Computed values

crystal; symmetry; system; theory; result
tetragonal Pb₂TiTaO₆; P4/mmm; -; PBE; volume 13.1 Å³/atom
orthorhombic Sr₂CaF₆; Immm; -; PBE+D3; volume 15.4 Å³/atom
orthorhombic CoNiGeSi; Pmm2; -1.2% (010) biaxial strain; PBEsol; "lattice constant a 2.933 Å; lattice constant b 3.398 Å; lattice constant c 4.696 Å; density 7.747 g/cm³; mean distance to the nearest neighbour 2.324 Å; shortest distance from Ni to its first shell of neighbours 2.347 Å"
orthorhombic Mg₃Ge₂O₇; Cmc2₁; -; MACE-MPA-0 (machine-learned potential); lowest optical phonon at the zone centre (negative if imaginary) 74.03 cm⁻¹